First-principles data

When the Pt_W defect in tetragonal tungsten trioxide (#130) (1/8 substitution) is calculated with CAM-B3LYP, the total magnetic moment per cell is 2 μB and the maximum local spin moment is 0.970 μB. When CsZnTlF4 (Fmm2) is calculated with PBEsol, the volume is 18.0 Å³/atom. When a (0 1 0)-oriented In₂Ga₃P₄As surface (#8) (film 8.0 angstroms in thickness) is calculated with HSE06, the mean nearest-neighbour distance is 2.392 angstrom, the slab thickness between the outermost nuclei is 6.808 angstrom and the minimum interatomic distance is 2.325 angstrom. When the (110) surface of YScAuAg (P4mm) (9.7 Å film) is calculated with HSE06, the density of states N(E) averaged over approximately E_F ± 0.2 eV is 0.718 states/eV per atom. We ran MACE-MPA-0 (machine-learned potential) on Ba2PtNi (R3m) (remark: without LO-TO splitting) and found that its maximum zone-center phonon frequency (no LO-TO splitting) is 119 cm-1. When a (11-20)-oriented Sc₂In₂S surface (#166) (film 3.5 angstroms in thickness) is calculated with r2SCAN+SOC, the density of states N(E) averaged over approximately E_F ± 0.2 eV is 1.128 states/eV per atom. When beta-RbCrCl3 (C2/m) is calculated with HSE06 (remark: not the ground state), the minimum interatomic distance is 2.372 angstrom. When ScMn₂C₂ (#70) is calculated with r2SCAN+rVV10, the density of states N(E) averaged over approximately E_F ± 0.4 eV is 0.654 states/eV per atom. We ran PET-OMat-S (machine-learned potential) on Cu substituting for Ag in AgCNS (Pnnm) (1 in 8) and found that its substitution energy is -0.12 eV. We ran HSE06 on Ag₄Cu₃ (#12) and found that its density of states N(E) averaged over approximately E_F ± 0.2 eV is 0.217 states/eV per atom. We ran PBEsol on Co₂Ni (#139) and found that its volume is 10.5 Å³/atom. We ran HSE12s on the Va_In (q = 0) defect in In₄NPAs₂ (#111) (calculated in a cell of 32 atoms) and found that its density of states N(E) averaged over approximately E_F ± 0.4 eV is 0.283 states/eV per atom.